orthorhombic CaLaNiRu [Amm2, orthorhombic] by optB88-vdW (remark: doubtful: it includes the strain energy of another functional's geometry) -> formation energy from the elements -0.15 eV per atom
Cu2SiSe3 [Imm2] by DFT-LDA (remark: doubtful: it includes the strain energy of another functional's geometry) -> formation energy from the elements -0.27 eV per atom
TaNbMo8 [Cmmm] by HSE06 hybrid DFT -> formation energy from the elements -0.10 eV per atom
tetragonal Au2BO4Sc [I-4, tetragonal] by DFT (PBEsol) -> formation energy from the elements -1.54 eV per atom